{"formula": "2H beta-GaSe", "case": "free-standing 2D crystal, 1L", "observed": "GaSe (phase not stated): ionisation energy 5.4 eV", "xc": "PBE+D3", "ionization energy [eV]": 5.85}
{"formula": "PbS(11-20) surface", "sg": "P63mc", "case": "6.2 Å slab", "observed": "PbS (Fm-3m): ionisation energy 5 eV (photoemission threshold)", "xc": "HSE06@PBE", "ionization energy [eV]": 5.48}
{"formula": "SiGeO4(100) surface", "sg": "Cmmm", "case": "6.1 Å slab", "xc": "PW91", "ionization energy [eV]": 8.24}
{"formula": "diamond cubic Si(001) surface", "case": "d_slab = 5.5 Å, hydrogen termination", "xc": "vdW-DF-cx", "ionization energy [eV]": 5.44}